Calculated properties

CaAlAsO in P63mc | r2SCAN | electron effective mass 0.32 m_e
BaMg2SbBi in P3m1, #156 | r2SCAN | electron effective mass 0.33 m_e
GePbN2O in Cm, #8 | PBEsol | electron effective mass 0.30 m_e
SnGaAl3Sb2Te in Cm, #8 | LMBJ | electron effective mass 0.18 m_e
GaAgCaTe3 in Cm, #8 | PBEsol (remark: doubtful: the gap is so narrow that the bands may be inverted) | electron effective mass 0.12 m_e
Ca3SSe2 in P-3m1 | mTASK | electron effective mass 0.42 m_e
Ba2GaNbO6 in Fm-3m | r2SCAN (remark: doubtful) | electron effective mass 1.73 m_e
MgCdZn3Se5 in R3m | LDA | electron effective mass 0.09 m_e
Sc2Se2Te in Immm | LDA | electron effective mass 0.56 m_e
BaSrAuSb in F-43m | LMBJ | electron effective mass 0.20 m_e
W2CaBaO8 in I-4, #82 | AM05 (remark: doubtful) | electron effective mass 2.10 m_e
ZnCdMg2S4 in R3m, #160 | PBEsol+D3(BJ) | electron effective mass 0.27 m_e
B4AsP3 in P-43m, #215 | GFN1-xTB (tight binding) | electron effective mass 0.44 m_e
PbSnNaKBr6 in R3, #146 | r2SCAN | electron effective mass 0.70 m_e
ThK2Sb2 in P-3m1, #164 | r2SCAN | electron effective mass 0.67 m_e
In3PAs2 in Cmc21, #36 | AK13 | electron effective mass 0.08 m_e
Cd4ZnSe5 in I-4, #82 | r2SCAN | electron effective mass 0.10 m_e
GaLi5O4 in P2/m, #10 | r2SCAN | electron effective mass 0.57 m_e
PbNaSeCl in R3m, #160 | LDA | electron effective mass 0.31 m_e
Bi2STeSe in P2/m, #10 | MVS | electron effective mass 0.19 m_e
Al2NP in P3m1, #156 | r2SCAN (remark: doubtful: the gap is so narrow that the bands may be inverted) | electron effective mass 0.23 m_e
HgRb2Br3Cl in Cm, #8 | PBEsol | electron effective mass 0.34 m_e
Zn3TeN4 in I-42m | HLE17 | electron effective mass 0.15 m_e
TlCaCsF4 in I4mm, #107 | HSE06 | electron effective mass 0.77 m_e